First-principles data

B₂Nb₂Os (space group P4/mnc, No. 128)
functional: r²SCAN
volume per atom: 11.9 Å3/atom

ZnTe, doped with 10^15.9 cm⁻³ Li, grown at 500 °C with anion share 1
functional: r2SCAN
remark: an upper limit
log10 of the number of compensating elementary charges per cm³: 12

CoSi2 on Si, type A, Pt first, 1/3 Sb in plane 0, doped to 3 × 10²⁰ cm⁻³
functional: LDA
work of separation: 2.62 J m⁻²
Fermi level depth in the slab's bands: 0.00 eV
log10 of the n-type specific contact resistance: -9.15 Ω cm²
log₁₀ ρ_c (p-type): -8.97 Ω cm²

Sc2Au (space group Pnma), (101) surface
functional: r²SCAN
E_vac − E_F: 3.58 eV